First-principles data

[HSE06 ΔSCF on r²SCAN geometries] diamond-cubic Ge (space group Fd-3m), Sb on Ge's site next to interstitial O, at the measured lattice, charge +1, atom: Ge with 1 O at 1.79 Å, 2 Ge at 2.41 to 2.42 Å and 1 Sb at 2.60 Å, 1.8 Å from the defect (remark: such values missed their lab check; one k-point can split like atoms by about 0.3 eV; it made Ge-O's shifts about four times too small): ΔBE(Ge 2p) vs. defect-free bulk = 0.68 eV